Calculated properties

Calculations on zinc-blende MgTe with r2SCAN, quasi-harmonic to first order yield an α_V/3 at room temperature (r2SCAN) of 6.0 ×10⁻⁶ K⁻¹, a mean α_L (r²SCAN, 300–1000 K) of 6.6 ×10⁻⁶ K⁻¹, an average Grüneisen parameter at room temperature (r2SCAN) of 0.58 and a thermal pressure coefficient αK_T at room temperature calculated with r²SCAN of 0.67 MPa/K.
With r2SCAN, quasi-harmonic to first order, we obtain for trigonal Co3MnGe2 (P-3m1, No. 164) an α_V/3 at room temperature (r2SCAN) of 13.0 ×10⁻⁶ K⁻¹, a mean α_L (r²SCAN, 300–1000 K) of 13.9 ×10⁻⁶ K⁻¹, an average Grüneisen parameter at room temperature (r2SCAN) of 2.18 and a thermal pressure coefficient αK_T at room temperature calculated with r²SCAN of 7.13 MPa/K.
Calculations on trigonal InCdAsS (P3m1, No. 156) with r2SCAN+rVV10, quasi-harmonic to first order yield an α_V/3 at room temperature (r2SCAN) of 5.2 ×10⁻⁶ K⁻¹, a mean α_L (r²SCAN, 300–1000 K) of 5.7 ×10⁻⁶ K⁻¹, an average Grüneisen parameter at room temperature (r2SCAN) of 0.64, a thermal pressure coefficient αK_T at room temperature calculated with r²SCAN of 0.93 MPa/K, a r2SCAN a-axis CTE at room temperature of 5.6 ×10⁻⁶ K⁻¹ and a r2SCAN lattice thermal expansion coefficient (1/b)(db/dT) at room temperature of 5.6 ×10⁻⁶ K⁻¹.
With r2SCAN, quasi-harmonic to first order, we obtain for hexagonal V3TiB8 (P6/mmm, No. 191) an α_V/3 at room temperature (r2SCAN) of 5.6 ×10⁻⁶ K⁻¹, a mean α_L (r²SCAN, 300–1000 K) of 7.78 ×10⁻⁶ K⁻¹, an average Grüneisen parameter at room temperature (r2SCAN) of 1.47 and a thermal pressure coefficient αK_T at room temperature calculated with r²SCAN of 4.62 MPa/K.